Calculations on the (010) La2AgSn2 surface (C2/m) (La2AgSn2 termination above La2AgSn2) with r2SCAN yield an isotropic surface stress f (tensile positive) of 0.4 N/m.

Calculations on the (010) LaRhGe2 surface (Cmcm) (Ge termination above La) with r2SCAN yield an isotropic surface stress f (tensile positive) of 0.0 N/m.

Calculations on the (001) tin ditelluride surface (Pbca) (Te termination above Sn) with r2SCAN+rVV10 yield an isotropic surface stress f (tensile positive) of 0.6 N/m.

Calculations on the (0001) LaNiP surface (P6_3/mmc) (half a plane of La termination above NiP) with r2SCAN yield an isotropic surface stress f (tensile positive) of 0.8 N/m.

Calculations on the (21-30) KMo3Te3 surface (P6_3/m) (Te termination above half a plane of Mo2Te4, K, 2 Mo, Te and 2 Mo) with r2SCAN+rVV10 yield an isotropic surface stress f (tensile positive) of 0.2 N/m.

With r2SCAN, we obtain for the (001) ThCr2Si2-type BaRh2As2 surface (half a plane of Ba termination above As) an isotropic surface stress f (tensile positive) of 0.7 N/m.

Calculations on the (101) WNi6Ga surface (P4/mmm) (half a plane of NiGa termination above 2 Ni) with r2SCAN yield an isotropic surface stress f (tensile positive) of 2.8 N/m.

With r2SCAN, we obtain for the (100) Cu2ZnGeSe2S2 surface (Fmm2) (half a plane of Cu2S2 termination above ZnGeSe2) an isotropic surface stress f (tensile positive) of 0.2 N/m.